DFT results

[SCAN] tetragonal GaRbTe2 (I4/mcm): electron effective mass m* = 0.33 m_e
[WC] Nb2ZrTiN4 (P3m1): density of electronic states g(E) within roughly 0.2 eV on either side of the Fermi level = 0.368 states/eV per atom
[rVV10] monoclinic NbTaPbO6 (Cm) (remark: doubtful: it includes the strain energy of another functional's geometry): mixing energy relative to PbNb2O6 and PbTa2O6 in the C2/m structure = -1.020 meV per atom
[PBEsol] orthorhombic MgSrBaAs2 (Cmc21), at 2 GPa (remark: doubtful): low-frequency dielectric constant = 16.3
[GW (G0W0@HSE06)] Ruddlesden-Popper dibarium stannate, +4.5% uniaxial strain along [100], other dimensions held: calculated minimum direct band gap = 4.968 eV
[TM] cubic Ga6Ca4O13 (I-43m): mean atomic volume = 16.0 Å³ per atom
[PBEsol] Mg2V2O7 (C2/m), -0.5% biaxial strain in the (100) plane: lowest zone-center optical phonon frequency (negative if imaginary) = 65.22 cm⁻¹, relative permittivity εr (electronic contribution, averaged over directions) = 4.407, n_avg (long-wavelength limit, mean over directions) = 2.099
[r2SCAN] Sr2Ni2OSe2F2 (I4/mmm), at 12 GPa: lowest zone-center optical phonon frequency (negative if imaginary) = 98.39 cm⁻¹
[r2SCAN] Ti2TaAl5 (I4/mmm): lattice parameter a = 3.930 Å, c-axis lattice parameter = 16.37 Å, mass per unit volume = 5.405 g/cm^3, average nearest-neighbor distance = 2.761 Å
[r2SCAN] monoclinic NaRbGe2H6 (Pm): hole effective mass (harmonic mean over directions) = 1.069 m_e
[r2SCAN-L] trigonal CuCoHf2Ge2 (P3m1): mean atomic volume = 15.7 Å³ per atom
[r2SCAN] tetragonal TiCs2Br5I (I4mm), -0.5% biaxial strain in the (110) plane: lowest zone-center optical phonon frequency (negative if imaginary) = 29.96 cm⁻¹, relative permittivity εr (electronic contribution, averaged over directions) = 3.767, n_avg (long-wavelength limit, mean over directions) = 1.941
[PBEsol] tetragonal GaZn2Ca3 (P4/mmm): bulk modulus B = 39 GPa
[PBEsol] orthorhombic HgMg3S3Te (Pmm2): lowest zone-center optical phonon frequency (negative if imaginary) = 23.44 cm⁻¹
[PBEsol] rhombohedral Cd5SSeTe3 (R3m), -1.6% uniaxial strain along [0001]: lowest zone-center optical phonon frequency (negative if imaginary) = 20.33 cm⁻¹
[PBEsol] trigonal VTi4HfN6 (P3m1): elastic stiffness c33 = 508.5 GPa, elastic stiffness c44 = 226.3 GPa, Poisson's ratio (Hill) = 0.237, longitudinal sound speed in the polycrystalline material = 8.670 km/s, vt (polycrystal) = 5.088 km/s, Debye characteristic temperature from elastic data = 792.7 K